reaction Mo(CH2CHCH2)Cp(CO)2* → Mo(cyclo[CCHCHCHCH])(CH2CHCH2)(CO)2* + H* on Mo(321) precovered with 6.6 CO per nm², 1.67 nm² surface supercell
functional: RPBE//rev-vdW-DF2
remark: the barrier may be far too high, as the path may not begin at the reactant's lowest pose; the barrier may be too low, as DFT didn't follow the whole path; any barrier to entering the layer is left out
energy of the transition state relative to the gas-phase reactant: 0.90 eV